First-principles data

* a single S adatom on Ir(111): GGA-PBEsol (remark: the same calculation in r2SCAN+rVV10 missed its lab check on barriers) lowest hopping diffusion barrier 0.686 eV
* monoclinic (P21/c) Hf0.5Zr0.5O2 with Ga on 6.25% of the cation sites and P on 6.25% of the cation sites, stress-free, one quasi-random Hf14Zr14Ga2P2O64 cell: GGA-PBEsol (remark: not checked against measurements) calculated band gap (counting any defect levels) 3.7 eV
* a shorted capacitor of wurtzite ZnO (0001) between N-ended VN(111) electrodes, 8 cation planes thick, rock-salt VN strained to fit the film, abrupt single-domain model, planes counted from the interface that the polarization points away from: r2SCAN+rVV10 (remark: not checked against measurements; an electrode reconstructed) out-of-plane component of the cation–anion relative polar displacement for cation layer 7 0.60 angstrom, out-of-plane component of the cation–anion relative polar displacement for cation layer 8 0.65 angstrom
* hydroxylated α-Al2O3 (0001) with a bridging OH density of 15.3 nm⁻², reaction O-H* + SnMe4 → O-SnMe3* + CH4 (first ligand exchange), slab area 1.37 nm² per cell: transition-state theory on rev-vdW-DF2//r2SCAN+rVV10 (remark: r2SCAN+rVV10 missed its lab check on barriers) log10(kf/s⁻¹) at 100 °C starting from the adsorbed pre-reaction complex -9.5, log10(kf/s⁻¹) at 200 °C starting from the adsorbed pre-reaction complex -4.8, log10(kf/s⁻¹) at 300 °C starting from the adsorbed pre-reaction complex -1.8, log10(kf/s⁻¹) at 400 °C starting from the adsorbed pre-reaction complex 0.4